## Cu7 Zn1 (Fm-3m)
r2SCAN results
D(E) averaged from about 0.4 eV below to about 0.4 eV above E_F: 0.278 states/eV per atom

## Ge1 Si1 W1 (I4mm), neutral missing W atom (next to 5 Ge and 5 Si), 36 atoms per supercell
OFR2 results
D(E) averaged from about 0.4 eV below to about 0.4 eV above E_F: 0.228 states/eV per atom

## Al2 Cu1 Nb1 (P4/mmm), Pd substituting for Cu, site fraction 1/8
PBEsol results
D(E) averaged from about 0.4 eV below to about 0.4 eV above E_F: 0.323 states/eV per atom

## Al3 Pt2 (P-3m1), Ta substituting for Al (6-fold site), site fraction 1/18
r2SCAN-L results
D(E) averaged from about 0.4 eV below to about 0.4 eV above E_F: 0.239 states/eV per atom

## La5Pb3S (P63/mcm), neutral S vacancy, 36-atom cell
PBEsol results
D(E) averaged from about 0.4 eV below to about 0.4 eV above E_F: 0.859 states/eV per atom

## L12 Pt3Sn (Pm-3m), Pd substituting for Sn, 1 in 8
LDA results
D(E) averaged from about 0.4 eV below to about 0.4 eV above E_F: 0.627 states/eV per atom

## Ir2 Sn3 Ti3 (P-62m)
r2SCAN+SOC results
D(E) averaged from about 0.4 eV below to about 0.4 eV above E_F: 0.691 states/eV per atom

## Al5 Mg7 Sr1 (Cm)
optPBE-vdW results
D(E) averaged from about 0.4 eV below to about 0.4 eV above E_F: 0.398 states/eV per atom